Task: estimate the rVV10 result for a Mo dopant on a Ti site (MoTi) in 1T-TiSe$_2$ [P$\bar{3}$m1] (1 in 9).
Answer: D(E) averaged from about 0.4 eV below to about 0.4 eV above E$_F$ 0.441 states/eV per atom, spin polarisation near the Fermi level 6.64 %, net spin magnetisation per cell 1.22 μ_B and largest single-site spin moment (m$_{max}$) 0.861 μ_B

Task: estimate the GW (G0W0@r2SCAN) result for a neutral Zr-on-Hf antisite defect (ZrHf) in Hf$_2$ZrTiO$_8$ [C2/m] (36-atom cell).
Answer: calculated widest band gap in the vicinity of the Fermi level 4.113 eV and calculated energy separation between the highest filled and lowest empty states 4.113 eV